Calculated properties

Formula; Symmetry; Method; Remark; Density of states N(E) averaged over approximately E_F ± 0.2 eV [states/eV per atom]
V3P; #223; HSE; doubtful: the average over energy may be far from the value at the Fermi level itself, and can even change the other way; 0.291